Task: estimate the PBEsol result for SnCa2ZnHf4O12 [Immm].
Answer: average nearest-neighbor distance around Ca (CN = 4) 2.361 angstrom